First-principles data

When the N dopant at the O site of amorphous Ga-Zn-O with cation ratio Ga:Zn = 5:1 (3-fold O site, pre-defect bonds to Ga of 1.84/1.88/1.90 Å) is calculated with HISS (remark: a learned potential made the glass; not checked against measurements, and a related check on crystals missed; one site in one model), the reaction energy ΔE for V_O (charge 0) + ½N₂ → filled site (charge -1) with E_F at the conduction band minimum (negative if favourable) is -1.88 eV and the reaction energy ΔE for V_O (charge +2) + ½N₂ → filled site (charge -1) with E_F at the conduction band minimum (negative if favourable) is -4.40 eV.

When the F dopant at the O site of amorphous Ga-Zn-O with cation ratio Ga:Zn = 2:1 (averaged over sites) is calculated with HSE06 (remark: a learned potential made the glass; not checked against measurements), the reaction energy ΔE for V_O (charge 0) + ½F₂ → filled site (charge +1) with E_F at the conduction band minimum (negative if favourable) is -3.90 eV and the reaction energy ΔE for V_O (charge +2) + ½F₂ → filled site (charge +1) with E_F at the conduction band minimum (negative if favourable) is -4.85 eV.

We ran r2SCAN on F on O's site in amorphous Ga-Zn oxide (Ga:Zn = 1:1) (at an O site originally bonded to Ga at 1.85 Å, Ga at 1.86 Å, Ga at 1.87 Å) (remark: a learned potential made the glass; not checked against measurements; one site in one model) and found that its reaction energy ΔE for V_O (charge 0) + ½F₂ → filled site (charge +1) with E_F at the conduction band minimum (negative if favourable) is -4.05 eV and its reaction energy ΔE for V_O (charge +2) + ½F₂ → filled site (charge +1) with E_F at the conduction band minimum (negative if favourable) is -5.33 eV.

We ran r2SCAN on Cl_O in amorphous In-Ga-Zn-O (In:Ga:Zn = 4:1:1) (averaged over sites) (remark: a learned potential made the glass; not checked against measurements; the sites that gave a value needn't be typical) and found that its reaction energy ΔE for V_O (charge +2) + ½Cl₂ → filled site (charge +1) with E_F at the conduction band minimum (negative if favourable) is -1.18 eV.